Mg3La3Pt2Pd (space group P-62m), +0.5% biaxial strain in the (0001) plane; DFT (r2SCAN); out-of-plane strain normal to (0001) -0.573 %
Pt3TeS3Se2 (space group P3m1, #156), biaxial ε∥ = -3%, (0001) plane; r2SCAN+D3(BJ); out-of-plane strain normal to (0001) 7.455 %
Y-Ag-Sn compound YAgSn (space group P63mc, #186), biaxial ε∥ = +1.2%, (0001) plane; DFT (r2SCAN); out-of-plane strain normal to (0001) -0.768 %
Ge2Bi2S5 (space group P-3m1, #164), biaxial ε∥ = +2.4%, (0001) plane; r2SCAN+rVV10; out-of-plane strain normal to (0001) -2.200 %
palladium copper telluride (PdCu2Te6) (space group P-31m, #162), biaxial ε∥ = +0.5%, (0001) plane; DFT (r2SCAN); out-of-plane strain normal to (0001) -0.497 %
Ag-Co-Ni compound AgCo4Ni3 (space group P3m1, #156), biaxial ε∥ = -0.75%, (0001) plane; DFT (PBEsol); out-of-plane strain normal to (0001) 0.463 %
zinc aluminum gallium oxide (Zn4AlGaO7) (space group P63/mmc, #194), biaxial ε∥ = +1.5%, (0001) plane; DFT (r2SCAN); out-of-plane strain normal to (0001) -1.095 %
TiWS2Se2 (space group P-6m2, #187), biaxial ε∥ = -1.2%, (0001) plane; r2SCAN+D3(BJ); out-of-plane strain normal to (0001) 0.517 %
magnesium iridium oxide (Mg3IrO6) (space group R-3, #148), biaxial ε∥ = -2%, (0001) plane; DFT (r2SCAN); out-of-plane strain normal to (0001) 2.100 %
hafnium zirconium selenide (HfZr2Se6) (space group P-31c, #163), biaxial ε∥ = +2%, (0001) plane; r2SCAN+D3(BJ); out-of-plane strain normal to (0001) -0.932 %
Al3Sr3Si2SbO14 (space group P321, #150), biaxial ε∥ = +1.5%, (0001) plane; hybrid DFT (HSE06); out-of-plane strain normal to (0001) -1.122 %
hafnium zirconium nitride (Hf2Zr3N4) (space group P-3m1, #164), biaxial ε∥ = +3%, (0001) plane; DFT (r2SCAN); out-of-plane strain normal to (0001) -2.214 %
R-phase TiNi (space group P-3, #147), biaxial ε∥ = -2%, (0001) plane; DFT (r2SCAN); out-of-plane strain normal to (0001) 2.806 %
Ga2In2SeTe3 (space group R3m, #160), biaxial ε∥ = -2.4%, (0001) plane; DFT (r2SCAN); out-of-plane strain normal to (0001) 1.972 %
Fe-Zn-Al compound FeZn2Al6 (space group P-62m, #189), biaxial ε∥ = +0.5%, (0001) plane; DFT (r2SCAN); out-of-plane strain normal to (0001) -0.342 %
D019 SnTi3 (space group P63/mmc, #194), biaxial ε∥ = +1%, (0001) plane; DFT (r2SCAN); out-of-plane strain normal to (0001) -0.626 %
CaYZn2Ga2 (space group P-3m1), -1% biaxial strain in the (0001) plane; DFT (r2SCAN); out-of-plane strain normal to (0001) 0.823 %
molybdenum tin selenide (Mo15Sn2Se19) (space group R-3c, #167), biaxial ε∥ = -3%, (0001) plane; DFT (r2SCAN); out-of-plane strain normal to (0001) 3.262 %
TaNb6WC4 (space group P3m1), -0.5% biaxial strain in the (0001) plane; DFT (r2SCAN); out-of-plane strain normal to (0001) 0.292 %
BaAl2O4 (space group P6322), +2.4% biaxial strain in the (0001) plane; hybrid DFT (HSE06); out-of-plane strain normal to (0001) -0.964 %
SrB2PtO6 (space group R-3), -2.4% biaxial strain in the (0001) plane; hybrid DFT (HSE06); out-of-plane strain normal to (0001) 3.119 %
CdLi2STe (space group P3m1, #156), biaxial ε∥ = +4.5%, (0001) plane; hybrid DFT (HSE06); out-of-plane strain normal to (0001) -3.254 %
Zr-Rh-Ga compound ZrRh4Ga3 (space group R-3m, #166), biaxial ε∥ = -2%, (0001) plane; DFT (r2SCAN); out-of-plane strain normal to (0001) 2.401 %
Al2In4NAs5 (space group P3m1, #156), biaxial ε∥ = -1%, (0001) plane; DFT (r2SCAN); out-of-plane strain normal to (0001) 0.538 %
cesium lead indium chloride (CsPbInCl6) (space group P312, #149), biaxial ε∥ = +1.5%, (0001) plane; hybrid DFT (HSE06); out-of-plane strain normal to (0001) -2.200 %
Ga2In5PSb6 (space group R3m, #160), biaxial ε∥ = -2%, (0001) plane; DFT (r2SCAN); out-of-plane strain normal to (0001) 1.109 %
Ru-Ag-Cu compound Ru2AgCu4 (space group R3m, #160), biaxial ε∥ = +1.5%, (0001) plane; DFT (r2SCAN); out-of-plane strain normal to (0001) -1.167 %
calcium palladium gallium germanide (Ca3PdGa3Ge2) (space group P-62m, #189), biaxial ε∥ = +3%, (0001) plane; DFT (r2SCAN); out-of-plane strain normal to (0001) -1.731 %
Mo2STe3 (space group P3m1), +1% biaxial strain in the (0001) plane; rev-vdW-DF2; out-of-plane strain normal to (0001) -0.465 %
Mg3Hg2SeTe4 (space group R3m), +1% biaxial strain in the (0001) plane; hybrid DFT (HSE06); out-of-plane strain normal to (0001) -0.767 %
nickel molybdenum oxide (Ni2Mo3O8) (space group P63mc, #186), biaxial ε∥ = +1%, (0001) plane; DFT (r2SCAN) (remark: doubtful: this method may have relaxed the cell to another structure than the given one); out-of-plane strain normal to (0001) -1.037 %
Hf2SSe3 (space group P3m1, #156), biaxial ε∥ = -2%, (0001) plane; r2SCAN+D3(BJ); out-of-plane strain normal to (0001) 0.860 %